Calculated properties

HSE06-D3(BJ)//r2SCAN+rVV10 predicts that the etch step (*O)SiF3 + H2S(g) → *OH + SiF3(SH)(g) (H2S breaking the last Si-O back bond; once the site has reacted with 2 HF) on hydroxylated α-cristobalite SiO2(101) (4.9 OH/nm², single silanols) (computational cell spanning 1.63 nm² in the surface plane) has a calculated initial thin-slab band gap including surface states of 7.73 eV, a position of the slab's highest filled level prior to reaction, with the vacuum level set to zero of -9.20 eV, a slab conduction band minimum (CBM) including surface states, relative to vacuum, before reaction of -1.47 eV, a calculated band gap of the thin slab at the transition state, including surface states of 6.54 eV, a calculated E_g (thin slab with surface states, after the step, any gaseous product desorbed) of 7.68 eV and a vacuum-referenced energy of the slab's highest occupied state after reaction and desorption of any volatile product of -8.99 eV. HSE06-D3(BJ)//r2SCAN+rVV10 predicts that the etch step (*Si)2(*SiF)CF → the surface without it + CF2(g) (CF2 leaving, with its neighbour's F; C in place of the reacting Si atom) on F-terminated Si(100)-(2×1) (one F per dimer atom) (computational cell spanning 1.18 nm² in the surface plane) (remark: its k-points omit Γ, so the gap may be too wide; the saddle covers only part of the step) has a calculated band gap of the thin slab at the transition state, including surface states of 0.90 eV.